Simulation summary

LaSiO3F (P-62c), mobile holes (h⁺); r²SCAN with spin–orbit coupling; Seebeck coefficient α for a doping density of 1e+18/cm³ at 300 K: 694 μV K⁻¹; Seebeck coefficient α for a doping density of 1e+19/cm³ at 300 K: 496 μV K⁻¹; Seebeck coefficient α for a doping density of 1e+20/cm³ at 300 K: 300 μV K⁻¹; Seebeck coefficient α for a doping density of 1e+21/cm³ at 300 K: 122 μV K⁻¹
Ca5SnTe6 (C2/m); r²SCAN+rVV10; Te rms displacement from equilibrium along a, ⟨u_a²⟩^(1/2), at 298 K: 0.105 Å; rms displacement of Te along the b axis at 298 K: 0.105 Å; root-mean-square displacement of tellurium along the c axis at 298 K: 0.106 Å
NaAlSe2 (I4/mcm); r2SCAN; F_vib(50 K): 31 meV/atom; F_vib(100 K): 26 meV/atom; F_vib(200 K): 4 meV/atom; F_vib(298 K): -29 meV/atom; F_vib(600 K): -172 meV/atom; F_vib(1000 K): -420 meV/atom
ordered Mg0.5Cd0.5Te (I-42d); r²SCAN+rVV10 and r²SCAN; frequency of the most intense Raman mode: 55 cm-1; percentage contribution of the strongest mode to the total integrated Raman intensity: 54; scattering efficiency of the strongest Raman-active phonon: 390 ×10⁻⁹ per cm per sr; total Raman efficiency S_tot: 730 ×10⁻⁹ per cm per sr; average high-frequency dielectric constant ε∞: 6.01
Sr2YAlS5 (Cmc21), at 300 K; r2SCAN; phononic part of the thermal conductivity for heat flow along the crystallographic a axis: 4.2 W/m·K; LTC along the b-axis: 1.3 W/m·K; lattice thermal conductivity κl in the c direction: 1.6 W/m·K
K2NaGaP2 (Ibam), mobile electrons; HSE06 with spin–orbit coupling; maximum S²σ/τ at 300 K for abs(S) ≥ 100 μV/K: 13 ×10¹⁰ W/(m K² s)
Li2TeO4 (lithium tellurate) (P4122); r2SCAN; largest component of the Pockels tensor: 0.04 pm/V; largest product of the cubed refractive index and the Pockels coefficient: 0.22 pm/V; max. EO figure of merit n³r/εr (εr parallel to the field): 0.03 pm/V
EuAl2Se4 (Cccm), at 600 K; r²SCAN+rVV10; size of cubic forces relative to harmonic forces in per cent for classical thermal motion: 24; % of heat-carrying phonon scattering from 4ph processes: 13; coherences' conductivity κC as a percentage of total lattice thermal conductivity: 13
LiZnPO4·H2O (Pna21), mobile electrons; HSE06 with spin–orbit coupling; peak relaxation-time-normalized power factor at 300 K: 3.0 ×10¹⁰ W/(m K² s); peak relaxation-time-normalized power factor at 600 K: 8.4 ×10¹⁰ W/(m K² s); peak relaxation-time-normalized power factor at 900 K: 16 ×10¹⁰ W/(m K² s)
cuprite (red copper oxide); r2SCAN; high-frequency dielectric constant ε∞: 8.31; ε_ionic: 0.86; refractive index: 2.88; Δn: 0.000; reflectivity below the band gap: 0.235; high-frequency polarizability α∞: 6.48 Å³ per formula unit [lab value: electronic permittivity 6.2 (298 K), refractive index 2.85 (cuprite, mean visible light, rounded)]
Be2SnGeAs4 (I-4), mobile holes (h⁺); HSE06 with spin–orbit coupling; Seebeck coefficient α for a doping density of 1e+18/cm³ at 900 K: 598 μV K⁻¹; Seebeck coefficient α for a doping density of 1e+19/cm³ at 900 K: 404 μV K⁻¹; Seebeck coefficient α for a doping density of 1e+20/cm³ at 900 K: 224 μV K⁻¹; Seebeck coefficient α for a doping density of 1e+21/cm³ at 900 K: 93 μV K⁻¹
CuBe2GaS4 (I-42m), mobile holes (h⁺); r²SCAN with spin–orbit coupling; Seebeck coefficient α for a doping density of 1e+18/cm³ at 900 K: 795 μV K⁻¹; Seebeck coefficient α for a doping density of 1e+19/cm³ at 900 K: 596 μV K⁻¹; Seebeck coefficient α for a doping density of 1e+20/cm³ at 900 K: 399 μV K⁻¹; Seebeck coefficient α for a doping density of 1e+21/cm³ at 900 K: 211 μV K⁻¹